| Formula | Space group | Case | Functional | Remark | Result |
|---|---|---|---|---|---|
| single Mn atom on free-standing ML h-BN with an B-rich 5-7 tilt grain boundary (B-B bonds, misorientation 21.8°) | - | - | RPBE on r2SCAN+rVV10 geometries | not checked against measurements; assumes that the spin changes freely | barrier to pass through the sheet from where it lands (from above) 1.95 eV; barrier to pass through the sheet from where it lands (from below) 1.83 eV |
| otherwise H-covered Ge(001)-2×1 | - | reaction H2Se(g) → SeH* + H* (dissociative adsorption) at the two atoms of one dimer (bare Ge and bare Ge), 2.56 nm² cell | transition-state theory on rev-vdW-DF2//r2SCAN+rVV10 | r2SCAN+rVV10 missed its lab check on barriers | log10 of the rate constant of crossing the barrier in s⁻¹ (from the adsorbed state, 300 °C) 11.1; log10 of the rate constant of crossing the barrier in s⁻¹ (from the adsorbed state, 400 °C) 11.2; log10 of the rate constant of crossing the barrier in s⁻¹ (from the adsorbed state, 500 °C) 11.2 |
| amorphous InGaZnO_x (In/Ga/Zn molar ratio 2/1/1) | - | O atom (bonded to 4 In at 2.11 to 2.28 Å), non-defective cell, melt-quench realization 4 | DFT (r2SCAN) | such values missed their lab check; a learned potential made the glass; the sign means little, as η is near 1 | quadrupole coupling C_Q of ¹⁷O 2.48 MHz; field-gradient asymmetry η 0.98 |
| OH/H-terminated Si(100)-(2×1) (one of each per dimer, all OH on the same side of the dimer row) | - | band of the rock of CH2 bonded to C and N (mixed with the rock of CH3 bonded to C; rock of CH3 bonded to N; the higher in wavenumber of 2 such; one mode per cell) at the reacting site after the step O-H* + Hf(NEtMe)4 → O-Hf(NEtMe)3* + HNEtMe, simulation cell of 1.2 nm² | rev-vdW-DF2 | not checked against measurements; the product may have lower forms | infrared intensity (per cell, field normal to the surface) 0.1 km/mol |
| amorphous InGaZnO4 (cooled at 270 K/ps) | - | Zn atom (bonded to 4 O; to 6 O without the defect; 2.03 Å from the defect) at an O vacancy (charge 0; the missing O was bonded to 2 In and 2 Zn; nearest metals In at 1.4 Å, Zn at 2.0 Å, Zn at 2.0 Å, Zn at 3.3 Å and Ga at 3.3 Å) | HSE06 on r2SCAN geometries | such values missed their lab check; a learned potential made the glass; the structure isn't a minimum in HSE06; includes a lasting rearrangement of the glass | quadrupole coupling C_Q of ⁶⁷Zn -9.0 MHz |
| polar orthorhombic (Pca21) Hf0.5Zr0.5O2 with Ce on 6.25% of the cation sites | - | (111) film, equibiaxial strain -1%, one SQS realization, cell contents Hf15Zr15Ce2O64 | DFT (r2SCAN) | not checked against measurements | mean static permittivity (at fixed strain) 24.2; static permittivity normal to the film (at fixed strain) 25.1; mean optical permittivity 5.02; static permittivity along the long axis a (at fixed strain) 21.0; static permittivity along b (at fixed strain) 26.0; static permittivity along the polar axis c (at fixed strain) 25.6 |
| polar orthorhombic (Pca21) HfO2 with Zn on 9.38% of the cation sites and compensating vacancies on 4.69% of the O sites | - | stress-free, one quasi-random Hf29Zn3O61 cell | r2SCAN+rVV10 | - | mean Born effective charge of Zn 2.45 e; mean Born effective charge of Hf 5.13 e; mean Born effective charge of O -2.56 e |
| polar orthorhombic (Pca21) HfO2 | - | (111) film at 0% biaxial strain, uniform polarization reversal with the polar and spacer layers swapping roles | DFT (LDA) | the same calculation in r2SCAN+rVV10 missed its lab check; another path to the same state is lower; real films switch at far lower fields | intrinsic coercive field from the path's steepest slope (forward) 19.6 MV/cm; intrinsic coercive field from the path's steepest slope (backward) 19.6 MV/cm |
| the gas-phase dissociative ionization e⁻ + ReI2 → ReI⁺ + I + 2 e⁻ | - | - | ωB97M-V//ωB97X-D3(BJ) | not checked against measurements | thermochemical threshold energy at 0 K 10.85 eV |
| amorphous SiO2 with 4.1 OH per 100 Å² of surface | - | reaction O-[C3H9Si]* + Hf(MeCp)2Me2 → O-Hf(MeCp)2Me* + [C3H9Si]Me (Hf(MeCp)2Me2 = dimethylbis(methylcyclopentadienyl)hafnium) at a full inhibitor layer of (dimethylamino)trimethylsilane (bound by SiMe3(NMe2) + H* → SiC3H9* + C2H7N; 2.8 per nm²), less one molecule per cell,, supercell area of 1.45 nm² | HSE06-D3(BJ)//r2SCAN+rVV10 | not checked against measurements; one patch of a glass that a learned potential made; the slab has a lower form | reaction energy (from the separated reactants to the adsorbed products) -1.46 eV; reaction energy (from the separated reactants to the separated products) -0.90 eV |
| h-BN-like Al0.75Sc0.25N with 2.08% Lu substitution on the cation sublattice, layers constrained to be planar | - | relaxed lattice parameters and positions (zero stress), one Al35Sc12LuN48 SQS, no configurational averaging | r2SCAN+rVV10 | not checked against measurements | lattice constant a 3.408 Å; lattice constant c 4.262 Å |
| the gas-phase reaction SiH2Br2 → SiH2Br + Br | - | - | ωB97M-V//PBE0-D3(BJ) | not checked against measurements | reaction enthalpy at 298 K 380.7 kJ/mol |
| gas-phase dissociative electron attachment e⁻ + RuMe(CO) → RuMe⁻ + CO | - | - | PBE0-D3(BJ)//ωB97X-D3(BJ) | not checked against measurements | thermochemical threshold energy at 0 K 1.52 eV |
| CH3I* → CH3* + I* on the Si-terminated TaSi2(10-12) surface | - | - | harmonic transition-state theory on rev-vdW-DF2 | this method missed its lab check on barriers | log10 of the forward rate constant in s⁻¹ (200 °C) 6.9; log10 of the forward rate constant in s⁻¹ (300 °C) 7.9; log10 of the forward rate constant in s⁻¹ (400 °C) 8.7; log10 of the reaction probability per collision from the gas (300 °C) -2.4 |
| reaction Ru(C2H5)Cp(CO)2* → RuCp(CO)2* + C2H5* on Ru(0001) precovered with 3.1 C2H5 per nm² | - | A = 1.59 nm² | harmonic transition-state theory on r2SCAN+rVV10//rev-vdW-DF2 | the same calculation in rev-vdW-DF2 missed its lab check on clean surfaces' barriers; the barrier may be too high, as the path starts above the reactants' lowest state; may be too fast, as any rise to the separated fragments isn't counted | log10 of the forward rate constant in s⁻¹ (200 °C) 4.2; log10 of the forward rate constant in s⁻¹ (300 °C) 5.8; log10 of the forward rate constant in s⁻¹ (400 °C) 6.9; log10 of the reaction probability per collision from the gas (300 °C, if the layer doesn't block it) 0.0 |
| bixbyite In2O3 | Ia-3 | Al on In's site next to N on O's site, in its lowest form at each charge | DD-r2SCAN | not checked against measurements | relaxation volume (charge +2, Fermi level at the valence band top) -1.9 Å³; relaxation volume (charge +2, Fermi level at the conduction band bottom) 9.5 Å³ |